Simulation summary

| crystal | symmetry | case | theory | remark | result |
|---|---|---|---|---|---|
| wurtzite AlN | - | interstitial Si, [defect] = 1×10²⁰ cm⁻³, q = +2, ignoring scattering from mobile carriers | HSE06 (partly with r2SCAN force constants) + T-matrix and Boltzmann transport | the same calculation in r2SCAN missed its lab check on dopants that give free carriers; the defect's scattering is probably a little low; rough, as a distortion around the defect is nearly unstable | mean phonon-defect scattering rate (2 THz) 160 ns⁻¹; mean phonon-defect scattering rate (3 THz) 19 ns⁻¹; mean phonon-defect scattering rate (4 THz) 33 ns⁻¹; mean phonon-defect scattering rate (6 THz) 150 ns⁻¹; mean phonon-defect scattering rate (8 THz) 190 ns⁻¹; mean phonon-defect scattering rate (12 THz) 230 ns⁻¹ |
| lone copper adatom at a B step on Cu(111) whose edge has indium in every second site | - | - | transition-state theory on RPBE with r2SCAN+rVV10's prefactor | the same calculation in r2SCAN+rVV10 missed its lab check on barriers; the adatom is metastable, as it's lower once it enters or rearranges the surface; the added element's arrangement is assumed | rate per path of hopping along the step's foot (25 °C) 1.6e+07 s⁻¹; rate per path of hopping along the step's foot (100 °C) 1.8e+08 s⁻¹; rate per path of hopping along the step's foot (250 °C) 2.9e+09 s⁻¹; rate per path of hopping along the step's foot (400 °C) 1.4e+10 s⁻¹ |
| CO2 adsorbed on Rh(211) | - | - | detailed balance with unit sticking on rev-vdW-DF2 | this method missed its lab check on binding energies | log10 of the desorption rate constant in s⁻¹ (200 °C) 9.3; log10 of the desorption rate constant in s⁻¹ (300 °C) 10.5; log10 of the desorption rate constant in s⁻¹ (400 °C) 11.4 |
| interstitial H in amorphous In-Zn oxide (In:Zn = 1:1) | - | 162-atom sample no. 3 | r2SCAN | a learned potential made the glass; not checked against measurements; the RPA puts such levels lower in energy; the trap may ionise in a larger cell | transition level below conduction band (+1/-1, between each charge's most stable site) -1.23 eV |
| O3 on clean Co(0001) | - | coverage 1.19 per nm², reacted: split into 3 × O (on Co), 2 O-O bonds opened | vdW-DF2 | the same calculation in r2SCAN+rVV10 missed its lab check; other products may be lower | reactive adsorption energy from the gas (negative if exothermic) -9.14 eV |
| reduced-density amorphous InGaZnO4 (ρ = 5.53 g cm⁻³) | - | O atom (bonded to 2 In and 2 Ga; 3.70 Å from the defect) at interstitial H (charge -1; as H on metal; nearest metals Ga at 1.6 Å, Zn at 2.0 Å, Ga at 2.6 Å, Zn at 3.1 Å and In at 3.2 Å) | r2SCAN | not checked against measurements; a learned potential made the glass; usually not the lowest form at this charge; without the cell's charged background, about 0.2 eV higher per unit of positive charge; with the core hole its sign may differ | initial-state O 1s binding-energy shift (relative to its element's mean in the defect-free film) -0.56 eV; initial-state O 1s binding-energy shift (relative to the same atom without the defect) -0.23 eV |
| a free-standing (001) film of 3 cation layers cut from polar orthorhombic (Pca21) HfO2 | - | polar axis c, bare | PBEsol on r2SCAN+rVV10 geometries | not checked against measurements; includes the effect of the field from its faces' net charge; it may have no barrier to the lower form; only metastable | excess energy per surface area (mean of both faces, relative to the crystal) 2.306 J/m²; energy relative to the bulk monoclinic (P21/c) phase 1316.9 meV per cation |
| RuAl | Pm-3m, cubic | Al monovacancy | PBEsol + defect scattering theory | not checked against measurements; it's magnetic in only some functionals | residual resistivity in the dilute limit 7.31 μΩ cm per at.% |
| aqueous oxidation of the Si-Si bond of Si(OH)-Si at a corner of a ten-atom cage cut from silicon and capped with H, as on a (111) face (a cluster model of silicon) by HO2⁻ | - | stepwise oxidative pathway, 1 M etchant, 3 added explicit waters | ωB97M-V/SMD//B3LYP-D4 | this method missed its lab check | Gibbs energy barrier at 25 °C (largest rise from the reactants or any minimum reached first) 36.1 kJ/mol; log10 of the Eyring rate per bond in s⁻¹ (25 °C, 1 mol/L of etchant) 6.5; log10 of the second-order Eyring rate constant per bond in L mol⁻¹ s⁻¹ (25 °C, dilute limit) 8.2 |
| gas-phase dissociation SeMe(iPr) → Se(iPr) + CH3 | - | - | PBE0-D3(BJ)//ωB97X-D3(BJ) | not checked against measurements | bond dissociation energy at 0 K 2.62 eV |
| neutral Co atom interacting with a neutral Se atom in vacuum | - | collision: head-on, energy: CM frame, electronic state: lowest found | scalar-relativistic r2SCAN | not checked against measurements; r2SCAN's free Co atom has a configuration that isn't the lowest in CCSD(T) | distance of closest approach (at 1 eV) 1.618 Å; distance of closest approach (at 3 eV) 1.556 Å; distance of closest approach (at 10 eV) 1.423 Å; distance of closest approach (at 30 eV) 1.235 Å; distance of closest approach (at 100 eV) 0.997 Å |
| the first transition state in the aqueous cleavage of the Ti-N bond of Ti(OH)3-NHTi(OH)3 (a cluster model of the oxidised surface of a nitride of Ti) by oxalic acid | - | 3 further explicit waters, etchant at 1 mol/L, a path on which the metal first binds the new group; at this point: Ti-O forms and H transfer | ωB97M-V/SMD//B3LYP-D4 | - | Ti-N Wiberg bond order (bond to the leaving group) 0.58; intrinsic atomic orbital charge on the central Ti 1.52 e; intrinsic atomic orbital charge on the leaving N -0.94 e; Ti-O Wiberg bond order (forming bond) 0.04 |